Within r2SCAN, P as a dilute alloying solute in orthorhombic CoGaGe₂ [Cmcm] is found to have a P solution energy E_sol of 0.08 eV, a dissolution energy of phosphorus at saturation of 1.16 eV and a misfit volume of P of -1.9 Å3.
P as a dilute alloying solute in trigonal Fe₂Si₃ [P3̄m1] was studied in r2SCAN, where its P solution energy E_sol equals -0.23 eV, its dissolution energy of phosphorus at saturation equals 0.42 eV and its misfit volume of P equals -1.0 Å3.
Within r2SCAN, P as a dilute alloying solute in tetragonal Co₆AlSi [P4/mmm] is found to have a P solution energy E_sol of -0.88 eV, a dissolution energy of phosphorus at saturation of 0.49 eV and a misfit volume of P of -1.9 Å3.
Within r2SCAN, P as a dilute alloying solute in orthorhombic NiPdSi₂ [Pmc2₁] is found to have a P solution energy E_sol of 0.28 eV, a dissolution energy of phosphorus at saturation of 0.58 eV and a misfit volume of P of 0.2 Å3.